Task: estimate the r2SCAN + spin-orbit coupling result for YFeSn3 [Amm2].
Answer: magnetic anisotropy energy density 0.13 MJ/m³ and magnetocrystalline anisotropy energy 0.096 meV per magnetic atom

Task: estimate the r2SCAN + spin-orbit coupling result for holes in the valence band of beryllium sulfide [P63mc, #186].
Answer: thermopower at 300 K for a doping level of 1e+18 cm⁻³ 527 μV K⁻¹, thermopower at 300 K for a doping level of 1e+19 cm⁻³ 332 μV K⁻¹, thermopower at 300 K for a doping level of 1e+20 cm⁻³ 165 μV K⁻¹ and thermopower at 300 K for a doping level of 1e+21 cm⁻³ 68 μV K⁻¹

Q: What does r²SCAN give for SrLa2Ir [R3m, #160]?
A: The slope of ln(magnetic moment) vs. ln(volume) is -1.22 and the hydrostatic bulk modulus is 22.4 GPa.

Q: What does r2SCAN+rVV10 and r2SCAN give for Cu2Ga2Te3Se [C2, #5]?
A: The polaronic hole mass is 0.35 m_e.

Q: What does r²SCAN give for Mn6AlGe [P4/mmm, #123]?
A: The normalized first moment of the occupied Mn 3d projected density of states about EF is -2.74 eV, the normalized first moment of the occupied Al 3p projected density of states about EF is -3.41 eV and the normalized first moment of the occupied Ge 4s projected density of states about EF is -9.84 eV.

Q: What does r²SCAN give for LaScAu2 [P4/mmm, #123]?
A: The gold electric field gradient (Vzz) is -18.8 ×10²¹ V/m², the electric field gradient asymmetry η at the gold nucleus is 0.00, the absolute value of the nuclear quadrupole coupling constant of gold is 249 MHz and the highest ν_NQR(Au) is 124 MHz.

Task: estimate the r²SCAN result for Sc4Co2IrCu [R-3m, #166].
Answer: iridium electric field gradient (Vzz) 2.36 ×10²¹ V/m² and electric field gradient asymmetry η at the iridium nucleus 0.89

Task: estimate the r2SCAN+rVV10 result for Pm-3m MgAg(110) on C2/c SrAl4O7(001).
Answer: interface dipole potential -0.36 eV

Task: estimate the HSE06 result for nickel in an interstitial position (Ni_i) in amorphous O71.43Ta28.57 (averaged over sites) (remark: this method failed its lab check; a learned potential made the glass; the carrier often lies away from the defect).
Answer: (3+/4+) defect level above the top of the valence band 1.46 eV, (3+/4+) defect level below the bottom of the conduction band 3.42 eV, (2+/4+) defect level above the top of the valence band 1.14 eV and (2+/4+) defect level below the bottom of the conduction band 3.74 eV

Task: estimate the r²SCAN result for Ra2BiF8 [Imm2, #44].
Answer: magnetization M 0.00 μB/atom

Q: What does r²SCAN give for NaPbCu2Cl6 [P1, #1]?
A: The spin-wave exchange stiffness D is 553 meV Å² and the magnetic exchange stiffness (Aex) is 0.99 pJ/m.

Q: What does r2SCAN shifted to the HSE06 gap give for Li4RuIrO6 [C2, #5]?
A: The absorption coefficient at 589 nm from direct transitions is 26 per μm.

Q: What does r²SCAN give for Mn2CrSe3S [Cm, #8]?
A: The RMS atomic displacement (Mn, a axis, 298 K) is 0.100 Å, the rms displacement of Mn along the b axis at 298 K is 0.110 Å, the 298 K rms displacement ⟨u_c²⟩^(1/2) of manganese atoms is 0.104 Å, the RMS atomic displacement (Cr, a axis, 298 K) is 0.089 Å, the rms displacement of Cr along the b axis at 298 K is 0.088 Å and the 298 K rms displacement ⟨u_c²⟩^(1/2) of chromium atoms is 0.084 Å.

Task: estimate the r2SCAN+rVV10 result for HgSbI3 [R-3, #148].
Answer: mercury electric field gradient (Vzz) -2.59 ×10²¹ V/m², electric field gradient asymmetry η at the mercury nucleus 0.00, absolute value of the nuclear quadrupole coupling constant of mercury 24.3 MHz and highest ν_NQR(Hg) 12.1 MHz

Q: What does DD-RSH-CAM give for interstitial Sb in hexagonal antiperovskite Ba3SbN [P63/mmc]?
A: The (+/2+) defect level above the top of the valence band is 0.04 eV, the (+/2+) defect level below the bottom of the conduction band is 1.46 eV, the (−/+) defect level above the top of the valence band is 0.49 eV and the (−/+) defect level below the bottom of the conduction band is 1.01 eV.

Task: estimate the r²SCAN result for Ca2Co2RhIr2B4 [Fmmm, #69].
Answer: absolute value of the nuclear quadrupole coupling constant of iridium 473 MHz, highest ν_NQR(Ir) 238 MHz and electric field gradient asymmetry η at the boron nucleus 0.17

Task: estimate the r²SCAN result for Sc3InS [Pnma, #62].
Answer: absolute value of the nuclear quadrupole coupling constant of sulfur 0.592 MHz and highest ν_NQR(S) 0.309 MHz

Q: What does r2SCAN shifted to the HSE06 gap give for UNp2O6 [Immm, #71]?
A: The absorption coefficient at 589 nm from direct transitions is 40 per μm.

Task: estimate the r²SCAN result for KZn2(BO3)Br2 [R32, #155] (calculated at 300 K).
Answer: κ_lat 1.4 W/m-K, κ_lat without phonon-isotope scattering 1.4 W/m-K, phonon thermal conductivity κph in grains of size 100 nm 1.2 W/m-K, lattice thermal diffusivity (D_lat) 0.96 mm²/s and heat-capacity-weighted anharmonic linewidth-to-frequency ratio in percent 3.3

Task: estimate the r²SCAN result for Zr42Ta30Ca20Mg8 glass (remark: a learned potential made the glass; the density missed its lab check).
Answer: Young's modulus (Y) 44.342 GPa, mean coordination by solid-angle shells 12.093 and mean bond length by solid-angle shells 3.249 Å

Task: estimate the HSE06 result for In vacancy in CuPt-ordered In2AsP [R3m] (site 3a at 0 0 0) (remark: further charges may be stable).
Answer: (+/3+) defect level above the top of the valence band 0.07 eV and (+/3+) defect level below the bottom of the conduction band 0.76 eV

Q: What does r2SCAN shifted to the HSE06 gap give for BaF3 [P21/m, #11]?
A: The V-number is 12.

Task: estimate the r2SCAN+rVV10 result for BaIrSi [P4/nmm, #129].
Answer: Drude plasma energy ħΩ_p 2.30 eV, RMS Fermi velocity 3.53 ×10⁵ m/s, electrical resistivity times electron MFP 35.0 ×10⁻¹⁶ Ω m², lowest free-carrier plasma energy 1.50 eV, maximum Drude plasma frequency 2.60 eV and ρλ product along the best axis 28.1 ×10⁻¹⁶ Ω m²

Task: estimate the r²SCAN result for RhPtSb4 [P21/c].
Answer: electric field gradient asymmetry η at the rhodium nucleus 0.18, platinum electric field gradient (Vzz) -3.61 ×10²¹ V/m² and electric field gradient asymmetry η at the platinum nucleus 0.39